Simulation summary

At the HSE06 (partly with r²SCAN force constants) + T-matrix and Boltzmann transport level, a Li_Al center in wurtzite aluminum nitride (q = -2, defect density 1×10²⁰ cm⁻³, without phonon-carrier scattering, orientational average) (remark: the same calculation in r2SCAN missed its lab check on dopants that give free carriers; the defect's scattering is probably a little low) shows a lattice thermal conductivity at 200 K of 360 W/(m K), a lattice thermal conductivity at 400 K of 160 W/(m K) and a lattice thermal conductivity at 600 K of 105 W/(m K).